Simulation summary

Y2PtAuGa4 (space group Amm2) | DFT-r2SCAN | volume per atom: 18.6 Å³/atom